Calculated properties

| Crystal | Space group | Functional | Computed minimum direct band gap [eV] |
|---|---|---|---|
| PI3 | R3, rhombohedral | HSE06 | 2.84 |
| BaB2H8 | Fm-3m, cubic | HSE06 | 6.11 |
| ThTiO4 | I41/a | r2SCAN | 4.28 |
| GaCsSCl2 | Immm, orthorhombic | r2SCAN | 3.95 |